formula; theory; remark; energy change on dissociation at 0 K [eV]
gas-phase dissociation BMe(NH2)2⁺ → B(NH2)2⁺ + CH3; ωB97M-V//ωB97X-D3(BJ); not checked against measurements; 1.09
gas-phase dissociation Ir(O2CH)⁻ (rearranged) → Ir + O2CH⁻; ωB97M-V//ωB97X-D3(BJ); "not checked against measurements; a ground state's spin is unsure"; 1.72